DFT results

compound & system & method & remark & change in transition-state energy from the clean surface, with both energies relative to the gas [eV] \\
\hline
MoO$_2$Cl$_2$* + Al* → MoO$_2$Cl* + AlCl* on Mo(110) (14.3 Al/nm² precoverage) & surface cell area 1.12 nm² & RPBE//rev-vdW-DF2 & the barrier may be too low, as DFT didn't follow the whole path; the clean surface was searched harder than the layer & 1.22 \\
reaction Ru(MeCp)2* → Ru(MeCp)* + (MeCp)* on Ru(0001) precovered with 7.5 NH per nm² & surface cell area 1.59 nm² & rev-vdW-DF2 & this method missed its lab check on clean surfaces' barriers; the layer has a lower arrangement that the search missed; the clean surface was searched harder than the layer; DFT didn't follow the whole path; it binds differently on the clean surface; the clean surface's value is doubtful & 1.10 \\
H$_2$_ads → 2 H_ads on Ir(111) (preadsorbed Cp, 2.5 nm⁻²) & surface cell area 1.61 nm² & RPBE//rev-vdW-DF2 & the saddle is mainly another motion than the bond's breaking; the clean surface's cell may differ in width; the clean surface's value is doubtful & 0.20 \\
surface reaction Rh(CH$_2$CHCH$_2$)(CO)$_2$(ads) → Rh(CO)$_2$(ads) + CH$_2$CHCH$_2$(ads) on Rh(211) at an initial CH$_2$CHCH$_2$ coverage of 1.9 nm⁻² & surface cell area 1.07 nm² & optB88-vdW//rev-vdW-DF2 & the same calculation in rev-vdW-DF2 missed its lab check on clean surfaces' barriers; the layer rearranges into a higher form than its reference, and a lower one may exist; the clean surface was searched harder than the layer; the clean surface's value is doubtful & 0.78 \\